{"compound": "product complex of the gas-phase ligand exchange Ru(acac)2(CO)2 + AlH3 → RuH(acac)(CO)2 + AlH2(acac)", "system": "singlet; acac: acetylacetonate", "method": "ωB97X-D3(BJ)", "Al-O distance (bond that the reaction forms) [Å]": 1.83, "Al-O Mayer bond order (bond that the reaction forms)": 1.41}
{"compound": "Ru (ruthenium)", "space_group": "P63/mmc", "system": "interstitial O paired with Al substituting for Ru, 96-site supercell", "method": "r2SCAN", "Al-O distance (in the most stable configuration found) [Å]": 1.72}
{"compound": "gas-phase proton-transfer reaction Al(CH3)2Cl + CH3CH2OH → Al(CH3CH2O)(CH3)2 + HCl", "method": "ωB97X-D3(BJ)", "Al-O distance (new bond in the first product) [Å]": 1.70, "Al-O Mayer bond order (new bond in the first product)": 1.14, "Hirshfeld charge on the Al in the first product [e]": 0.61, "H-Cl distance (new bond in the second product) [Å]": 1.28, "H-Cl Mayer bond order (new bond in the second product)": 0.99}
{"compound": "pre-reactive complex for gas-phase ligand exchange between TaH3(CH3O)2 and AlH3 to form TaH4(CH3O) and AlH2(CH3O)", "system": "singlet", "method": "ωB97X-D3(BJ)", "Al-O distance (bond that the reaction forms) [Å]": 4.14, "Al-O Mayer bond order (bond that the reaction forms)": 0.00}
{"compound": "gas-phase ligand exchange Cu(dmap)2 + Al(CH3)3 → Cu(dmap)(CH3) + Al(dmap)(CH3)2", "system": "dmap: 1-dimethylamino-2-propoxide", "method": "ωB97X-D3(BJ)", "Al-O distance (new bond in the second product) [Å]": 1.76, "Al-O Mayer bond order (new bond in the second product)": 1.43, "Hirshfeld charge on the Al in the second product [e]": 0.46}
{"compound": "the first transition state in the aqueous cleavage of the Al-O bond of Al(OH)2(H2O)-OAl(OH)2(H2O) (a cluster model of Al2O3) by oxalic acid", "system": "3 further explicit waters, etchant at 1 mol/L, a path on which the metal first binds the new group; at this point: Al-O forms", "method": "B3LYP-D4/C-PCM", "Al-O distance (bond to the leaving group) [Å]": 1.797, "magnitude of the imaginary frequency [cm-1]": 88, "Al-O distance (forming bond) [Å]": 2.631, "angle between the forming bond and the bond to the leaving group [degrees]": 76}
{"compound": "transition state of the gas-phase ligand exchange Rh(hfac)(CO)2 + AlH(CH3)2 → RhH(CO)2 + Al(hfac)(CH3)2", "system": "singlet path, step 2 of 2; hfac: hexafluoroacetylacetonate", "method": "ωB97X-D3(BJ)", "Al-O distance (bond that the reaction forms) [Å]": 1.91, "Al-O Mayer bond order (bond that the reaction forms)": 0.71}